{"formula": "HfZrO4", "sg": "Pc", "case": "Sc on Hf's site next to W on Hf's site, an ordered alloy", "xc": "PBE0", "metastable (-3/-2) CTL above the VBM [eV]": 5.55}
{"formula": "alpha-Al2O3", "case": "carbon atom occupying an oxygen lattice site paired with a silicon atom occupying an aluminum lattice site", "xc": "r2SCAN", "remark": "C_O–Si_Al(+5) has rearranged away from the named sites; C_O–Si_Al(+5) may not be converged; the host may rearrange around C_O–Si_Al(+5)", "metastable (+4/+5) CTL above the VBM [eV]": 0.51}
{"formula": "zinc-blende ZnS", "sg": "F-43m", "case": "Cl on S's site next to interstitial H", "xc": "HSE06", "remark": "Cl_S–H_i(+2) is lower with its parts further apart", "metastable (+1/+2) CTL above the VBM [eV]": 2.24, "metastable (+1/+2) CTL below the CBM [eV]": 1.14}
{"formula": "monoclinic HfO2", "sg": "#14", "case": "barium atom occupying a hafnium lattice site paired with interstitial lithium", "xc": "r2SCAN", "remark": "the host may rearrange around Ba_Hf–Li_i(+1)", "metastable (0/+1) CTL above the VBM [eV]": 0.52}
{"formula": "indium gallium zinc oxide InGaZnO4", "sg": "#10", "case": "nitrogen atom occupying an oxygen lattice site, an ordered alloy", "xc": "HSE06", "metastable (+2/+3) CTL above the VBM [eV]": 1.02, "metastable (+2/+3) CTL below the CBM [eV]": 1.96, "metastable (+1/+2) CTL above the VBM [eV]": 1.25, "metastable (+1/+2) CTL below the CBM [eV]": 1.73, "metastable (0/+1) CTL above the VBM [eV]": 0.44, "metastable (0/+1) CTL below the CBM [eV]": 2.54}
{"formula": "cubic InP", "sg": "#216", "case": "tin atom occupying an indium lattice site paired with interstitial hydrogen", "xc": "r2SCAN", "metastable (+1/+2) CTL above the VBM [eV]": 0.72, "metastable (0/+1) CTL above the VBM [eV]": 0.25}
{"formula": "β-N4Si3", "case": "carbon atom occupying a silicon lattice site paired with a germanium atom occupying a silicon lattice site", "xc": "HSE06", "remark": "the host may rearrange around C_Si–Ge_Si(-4); some electrons of C_Si–Ge_Si(-4) may be the host's own; C_Si–Ge_Si(-4) may not be converged", "metastable (-4/-3) CTL above the VBM [eV]": 4.78, "metastable (-4/-3) CTL below the CBM [eV]": 1.00}
{"formula": "monoclinic O2Zr", "case": "calcium atom occupying a zirconium lattice site paired with a gallium atom occupying a zirconium lattice site", "xc": "HSE06", "remark": "the host may rearrange around Ca_Zr–Ga_Zr(-1)", "metastable (-2/-1) CTL above the VBM [eV]": 2.07, "metastable (-2/-1) CTL below the CBM [eV]": 3.14}
{"formula": "zinc-blende SeZn", "case": "indium atom occupying a zinc lattice site paired with interstitial hydrogen", "xc": "r2SCAN", "metastable (+1/+2) CTL above the VBM [eV]": 1.17, "metastable (0/+1) CTL above the VBM [eV]": 0.18}
{"formula": "zincite (OZn)", "case": "sulfur atom occupying an oxygen lattice site paired with the zinc vacancy", "xc": "r2SCAN", "remark": "S_O–v_Zn can rearrange into a lower defect", "metastable (+1/+2) CTL above the VBM [eV]": -0.80, "metastable (-1/0) CTL above the VBM [eV]": 0.52, "metastable (-2/-1) CTL above the VBM [eV]": 0.84}
{"formula": "wurtzite AlN", "sg": "#186", "case": "carbon atom occupying a nitrogen lattice site paired with a zirconium atom occupying an aluminum lattice site", "xc": "HSE06", "metastable (+2/+3) CTL above the VBM [eV]": 0.26, "metastable (+2/+3) CTL below the CBM [eV]": 5.34}
{"formula": "cubic O3Y2", "sg": "#206", "case": "yttrium vacancy", "xc": "HSE06", "metastable (-1/0) CTL above the VBM [eV]": 2.05, "metastable (-1/0) CTL below the CBM [eV]": 3.61, "metastable (-2/-1) CTL above the VBM [eV]": 1.75, "metastable (-2/-1) CTL below the CBM [eV]": 3.91, "metastable (-3/-2) CTL above the VBM [eV]": 1.57, "metastable (-3/-2) CTL below the CBM [eV]": 4.08}
{"formula": "anatase O2Ti", "case": "nitrogen atom occupying an oxygen lattice site", "xc": "HSE06", "metastable (+2/+3) CTL above the VBM [eV]": 1.83, "metastable (+2/+3) CTL below the CBM [eV]": 1.82, "metastable (+1/+2) CTL above the VBM [eV]": 2.68, "metastable (+1/+2) CTL below the CBM [eV]": 0.96, "metastable (0/+1) CTL above the VBM [eV]": 1.83, "metastable (0/+1) CTL below the CBM [eV]": 1.82}
{"formula": "4H-CSi", "case": "carbon self-interstitial paired with interstitial nitrogen", "xc": "r2SCAN", "metastable (0/+1) CTL above the VBM [eV]": 2.35, "metastable (-1/0) CTL above the VBM [eV]": 2.16}
{"formula": "ZrSiO4", "sg": "I41/amd", "case": "interstitial H next to interstitial H", "xc": "HSE06", "metastable (+1/+2) CTL above the VBM [eV]": 5.41, "metastable (+1/+2) CTL below the CBM [eV]": 1.04, "metastable (0/+1) CTL above the VBM [eV]": 2.30, "metastable (0/+1) CTL below the CBM [eV]": 4.15, "metastable (-1/0) CTL above the VBM [eV]": 6.13, "metastable (-1/0) CTL below the CBM [eV]": 0.32}
{"formula": "alpha-quartz SiO2", "sg": "P3221", "case": "As on Si's site next to As on Si's site", "xc": "HSE06", "remark": "the host may rearrange around As_Si–As_Si(-2)", "metastable (-2/-1) CTL above the VBM [eV]": 4.79, "metastable (-2/-1) CTL below the CBM [eV]": 2.99}